## intermetallic V₂Ir₃Pt [Cmmm, no. 65]
r²SCAN results
interband part of Im ε(ω) at a photon energy of 0.5 eV: 86
interband part of Im ε(ω) at a photon energy of 0.75 eV: 66
interband part of Im ε(ω) at a photon energy of 1 eV: 55
interband part of Im ε(ω) at a photon energy of 1.25 eV: 54
interband part of Im ε(ω) at a photon energy of 1.5 eV: 52
interband part of Im ε(ω) at a photon energy of 2 eV: 44